Computed values

Formula & Symmetry & Case & Method & Remark & Result \\
\hline
appearance of H⁺ from gaseous TaH$_2$Cl$_3$ under electron impact (co-products: TaHCl$_3$ + 2 e⁻) & - & - & ωB97M-V//ωB97X-D3(BJ) & not checked against measurements & 0 K thermochemical threshold energy 15.94 eV \\
cyclo[C(CH$_2$)CCHCHCH] on Si-terminated PtSi(011) (axes b < a < c) & - & - & RPBE//rev-vdW-DF2 & the same calculation in rev-vdW-DF2 missed its lab check & formation energy relative to CH$_4$(g) and H$_2$(g) 7.71 eV \\
α-cristobalite SiO2(101) with 4.9 single silanols per nm² & - & reaction O-H* + Mo(NtBu)2(NMe2)2 → O-Mo(NtBu)(NHtBu)(NMe2)2* (addition across a double bond), 1.63 nm² cell & HSE06-D3(BJ)//r²SCAN+rVV10 & not checked against measurements & ΔE‡ (from the adsorbed state) 0.45 eV; transition-state energy relative to the separated reactants -0.77 eV; reverse activation barrier E$_a$(rev) 0.53 eV; maximum uphill energy along the reaction pathway, from any state to any later one 0.45 eV \\
bare AlN(11-20) & - & neutral P atom on N's site, A$_{cell}$ = 1.07 nm² & r²SCAN+rVV10 & - & mean length of the P atom's bonds to the host (in the top atomic layer) 2.33 Å; mean length of the P atom's bonds to the host (in the second atomic layer) 2.23 Å; mean length of the P atom's bonds to the host (in the third atomic layer) 2.21 Å; mean length of the P atom's bonds to the host (in the fourth atomic layer) 2.19 Å; mean length of the P atom's bonds to the host (in the fifth atomic layer) 2.19 Å \\
gas-phase electron–RuCl2(CO) collision process yielding the RuCl(CO)⁺ fragment ion, a neutral Cl atom and 2 free electrons & - & - & CCSD(T)//ωB97X-D3(BJ) & not checked against measurements & 0 K thermochemical threshold energy 11.96 eV \\
bond scission in a free Ru(CO)$_4$(NH$_3$) molecule to form Ru(CO)$_3$(NH$_3$) and CO & - & - & PBE0-D3(BJ)//ωB97X-D3(BJ) & not checked against measurements & bond dissociation energy (BDE) at 0 K 1.27 eV \\
glassy InGaZnO$_4$ & - & Ga atom (with a share of the trapped electrons; neighbours O at 1.85, 1.86 and 1.93 Å; nearest metal Zn at 2.55 Å; 3.03 Å from the defect) at interstitial H (charge -1; as a hydroxyl; nearest metals Zn at 2.5 Å, Zn at 2.5 Å, Ga at 2.7 Å, In at 2.9 Å and Ga at 3.0 Å) & r²SCAN & a learned potential made the glass; it may ionize in a larger cell; metals trap two of the electrons, and in HSE06 such forms are almost never as stable as charge +1 & additional s electron count in the atom's sphere compared with its defect-free value 0.11 \\
h-BN & P63/mmc & Mo on B's site & DD-RSH-CAM & - & ZPL energy for hole capture by the 0 charge state 3.53 eV; Franck–Condon shift for hole capture at charge 0 0.97 eV; average phonon energy for hole capture in charge state 0 86 meV; classical activation barrier to radiationless hole capture at a centre of charge 0 1.70 eV; emission maximum assuming radiative hole capture by a center of charge 0 2.56 eV; PL FWHM (300 K, hole capture, initial charge 0) 0.70 eV \\
one N atom replacing one O atom in amorphous In-Ga-Zn oxide (In:Ga:Zn atomic ratio 3:2:1) & - & at an O position whose bonds measured 1.98 and 2.11 Å to Ga and 2.12 and 2.19 Å to In before the defect was created & HSE & a learned potential made the glass; not checked against measurements, and a related check on crystals missed; a single hole may be bound too weakly; one site in one model & transition level ε(+/0) measured down from the CBM 1.12 eV; transition level ε(0/-) measured down from the CBM 1.03 eV; transition level ε(+/0) measured from the VBM 1.29 eV; transition level ε(0/-) measured from the VBM 1.38 eV \\
H-phase Ti$_2$AlC & - & - & PBEsol + Boltzmann transport & the same calculation in r2SCAN missed its lab check & ρ$_{ph}$ along the a axis at 673 K 23.0 uOhm cm; phonon-limited electrical resistivity along c at 673 K 89.0 uOhm cm; phonon-limited electrical resistivity at 673 K, averaged over directions 30.6 uOhm cm \\
amorphous InGaO_x (In/Ga = 1/1) & - & In atom (neighbours O at 2.03, 2.07, 2.09, 2.16 and 2.25 Å; nearest metal In at 3.15 Å; 2.83 Å from the defect) at interstitial H (charge +1; as a hydroxyl; nearest metals In at 2.6 Å, Ga at 2.8 Å, In at 2.8 Å, Ga at 3.0 Å and Ga at 3.0 Å) & r²SCAN & not checked against measurements; a learned potential made the glass; without the cell's charged background, about 0.2 eV higher per unit of positive charge; with the core hole its sign may differ & initial-state In 1s core-level shift (CLS) from the mean In binding energy in the defect-free film 0.38 eV; initial-state indium 1s core-electron binding energy minus that of the same atom without the defect 0.46 eV \\
Si substituting for Co at the coincidence interface of Si-terminated CoSi2(111) with Si-terminated 3C-SiC(111) & - & antisite on an Co site, 1.9 Å from the interface, 1.10 nm²/antisite, 9:13 matched surface cells, rotated 13.9°, SiC strained by 1.5%/1.5% & r²SCAN & not checked against measurements; an idealized interface, with no sites tried inside the SiC & energy change on moving the solute from a substitutional site in bulk CoSi$_2$ to the segregation site -0.13 eV \\
transition state of the gas-phase silylation Nb((CH3)3CN)(N(CH3)2)3 + SiH4 → Nb((CH3)3CN)(N(CH3)2)2(SiH3) + HN(CH3)2 & - & singlet PES & ωB97X-D3(BJ) & - & modulus of the imaginary frequency ω‡ 570 1/cm; sum of Hirshfeld atomic charges Σq over the fragment from reactant 1 0.40 e \\
the gas-phase ion-pair formation e⁻ + TiCl2(OH) → TiCl(OH)⁺ + Cl⁻ + e⁻ & - & - & CCSD(T)//ωB97X-D3(BJ) & not checked against measurements & 0 K thermochemical threshold energy 8.72 eV \\
pristine CoSi$_2$(111) terminated by a complete Si–Co–Si triple layer & - & surface Si atom (bonded to 3 Co and 3 Si, and to Ga of the adsorbate; level with the adsorbate-free surface's top heavy atom) beside reacted GaEt3 (split into C4H10Ga (on Co and Si) and C2H5 (on Si)), adsorbed at a surface density of 0.91 × 10¹⁴ per cm² & r²SCAN ΔSCF on r²SCAN+rVV10 geometries & its lab check passed, but had no case like this; other products may be lower & Si 2p3/2 BE (vs. E$_F$, one-point calibration to experiment) 98.63 eV; Si 2p3/2 chemical shift referenced to the substrate's own Si 2p3/2 line -0.76 eV; Si 2p3/2 CLS in the initial-state approximation, relative to the substrate peak -0.52 eV; final-state contribution to the Si 2p3/2 core-level shift relative to the substrate peak -0.24 eV \\
the gas-phase dissociation LaBr2 → LaBr + Br & - & - & ωB97M-V//ωB97X-D3(BJ) & not checked against measurements; a ground state's spin is unsure; spin-contaminated & bond dissociation energy (BDE) at 0 K 4.46 eV \\
beta-trisilicon tetranitride & P6$_3$/m, #176 & C–H defect pair ($\mathrm{C_{Si}}$–$\mathrm{H_{i}}$), energetically preferred configuration in each charge state & r²SCAN & not checked against measurements & lowest principal elastic dipole moment at charge +1 and E$_F$ = E$_v$ (positive sign: defect expands the lattice) -16.3 eV; P$_2$ (principal elastic dipole components ordered P$_1$ ≤ P$_2$ ≤ P$_3$, positive = expansive), q = +1, E$_F$ = E$_{VBM}$ -6.3 eV; P$_1$ in the +1 charge state for E$_F$ = E$_v$ (elastic dipole principal values ordered P$_1$ ≥ P$_2$ ≥ P$_3$, positive for dilatation of the crystal) 7.7 eV \\
amorphous InGaO_x (In/Ga = 1/5) & - & O atom (bonded to 3 Ga at 1.85 to 1.87 Å), no defects, quench #2 & LAK on r²SCAN geometries & such values missed their lab check; a learned potential made the glass & oxygen-17 quadrupolar coupling C_Q 4.66 MHz \\
Co-on-Mo substitutional defect at a C11b MoSi$_2$ (112)/[1-10] symmetric tilt boundary & - & solute coverage 1.22 atoms/nm² & r²SCAN & not checked against measurements & segregation energy at the most favorable site relative to the corresponding bulk MoSi$_2$ site, negative if segregating -0.57 eV \\
a 2-atom Ta cluster on bare InP(110) & - & lowest form found, including any reaction with the surface & rev-vdW-DF2 & the same calculation in r2SCAN+rVV10 missed its lab check; an atom lies within the surface; it reacts with the surface, and a lower structure may well be missing & binding energy per atom relative to isolated adatoms (positive = bound) 0.91 eV; E$_f$/atom, referenced to the bulk metal 1.35 eV; binding energy per atom relative to free atoms (positive = bound) 6.91 eV \\
an O vacancy with added H near the interface of amorphous SiO2 on amorphous InGaZnO4 & - & 0.8 Å into the amorphous InGaZnO4 from interface 1 & HISS & one site in one model; a lower structure may be missing; the passivant doesn't stay bonded at the defect; includes a wider rearrangement of the stack; not checked against measurements & E$_{bind}$ of H (isolated-atom reference, positive = stable against loss of the atom), E$_F$ at the amorphous InGaZnO$_4$ VBM 6.33 eV; binding energy E$_b$ referenced to an isolated H atom, positive for a bound state, for the Fermi level at the middle of the amorphous InGaZnO$_4$ band gap 4.56 eV \\
reactant complex of the gas-phase oxidative addition WCp2 + SiH2Cl2 → WH(SiHCl2)Cp2 & - & in the S = 1 spin state & ωB97X-D3(BJ) & - & length of the Si–H bond that is cleaved in the reaction 1.47 Å; Mayer bond index of the Si-H bond that the reaction cleaves 0.94; W–Si separation for the bond created by the reaction 4.40 Å; W-Si Mayer bond order (bond formed by the reaction) 0.00; W–H separation for the bond created by the reaction 3.44 Å; W-H Mayer bond order (bond formed by the reaction) 0.00 \\
amorphous In-Ga-Zn-O (In:Ga:Zn = 3:1:1) & - & Zn atom (bonded to 4 O; 3.74 Å from the defect) at an O vacancy (charge 0; the missing O was bonded to 2 In and 1 Zn; nearest metals In at 1.3 Å, In at 2.2 Å, Zn at 2.8 Å, Ga at 3.2 Å and In at 3.5 Å) & LAK on r²SCAN geometries & such values missed their lab check; a learned potential made the glass; includes a lasting rearrangement of the glass & electric quadrupole interaction constant C_Q(⁶⁷Zn) 27.4 MHz \\
amorphous In-Ga-Zn-O (In:Ga:Zn = 1:2:1) & - & Zn atom (bonded to 4 O; 2.83 Å from the defect) at interstitial H (charge -1; as H on metal; nearest metals Zn at 1.8 Å, In at 1.9 Å, Zn at 2.8 Å, Ga at 3.0 Å and Zn at 3.2 Å) & r²SCAN & such values missed their lab check; a learned potential made the glass; usually not the lowest form at this charge; includes a lasting rearrangement of the glass & electric quadrupole interaction constant C_Q(⁶⁷Zn) -20.8 MHz; η (EFG) 0.72 \\